First-principles data

With mBEEF, we obtain for tetragonal TiZnIn₂ (P4/mmm, #123) an average DOS within approximately ±0.2 eV of the Fermi level of 0.318 states/eV per atom and a ⟨v_F⟩ of 6.294 10⁵ m/s.
Calculations on CoRu7 (Fm-3m) with DFT (PBEsol) (remark: without LO-TO splitting) yield an ω_max(Γ) of 220 cm-1.
With TM, we obtain for tetragonal Mg₂PtZn (P4/mmm, #123) an average DOS within approximately ±0.2 eV of the Fermi level of 0.301 states/eV per atom.
With DFT (PBEsol), we obtain for monoclinic ordered Cs₀.₅K₀.₅H₂N (Pm, #6) an a of 5.141 Å, a lattice parameter b of 4.057 Å, a c lattice constant of 6.333 Å, a density of 2.641 g/cc, a mean nearest-neighbour distance of 1.490 Å and an interaxial angle β in the conventional cell of 103.7 °.
Calculations on AlNb2Ru3 (P4/mmm) with PET-OMat-S (machine-learned potential) yield a mean atomic volume of 15.3 Å3/atom.
With PET-OMAD-S (machine-learned potential), we obtain for tetragonal CuIn₃P₂Se₂ (P4̄m2, #115) a frequency of the lowest Γ-point optical mode (negative values denote imaginary frequencies) of 48.69 cm-1, a lattice thermal conductivity at 300 K, averaged over x, y and z of 10.87 W m-1 K-1, a 300 K lattice thermal conductivity (LTC) transverse to the c axis of 11.77 W m-1 K-1, a κ_ph ∥ c at 300 K of 9.050 W m-1 K-1 and an average lattice thermal conductivity of the isotopically pure crystal at 300 K of 10.94 W m-1 K-1.
With r2SCAN meta-GGA, we obtain for cubic AgIF₆ (Fm3̄m, #225) an a of 8.806 Å, a density of 3.392 g/cc and a mean nearest-neighbour distance of 2.052 Å.
With HSE06 hybrid DFT, we obtain for tetragonal Ta₃Pd₂ (I4/mmm, #139) (-1% equibiaxial strain in (001)) a theoretical electronic band gap of 0.00 eV.
With r2SCAN meta-GGA, we obtain for cubic Cs₂RbRhCl₆ (Fm3̄m, #225) (shear strain of +3% between the [110] and [001] directions) (remark: without LO-TO splitting) an ω_max(Γ) of 323 cm-1.
With MACE-MPA-0 (machine-learned potential), we obtain for tetragonal Mo₄C₃ (I4/mmm, #139) a mean atomic volume of 11.3 Å3/atom.
With PET-OMAD-S (machine-learned potential), we obtain for scheelite-type ScVO₄ a lattice thermal conductivity at 300 K, averaged over x, y and z of 4.918 W m-1 K-1, a 300 K lattice thermal conductivity (LTC) transverse to the c axis of 5.627 W m-1 K-1, a κ_ph ∥ c at 300 K of 3.499 W m-1 K-1 and an average lattice thermal conductivity of the isotopically pure crystal at 300 K of 4.920 W m-1 K-1.
With r2SCAN+D3(BJ)-ATM, we obtain for monoclinic Li₄TiSnN₄ (C2/m, #12) (remark: doubtful) an electron band mass of 1.17 m_0.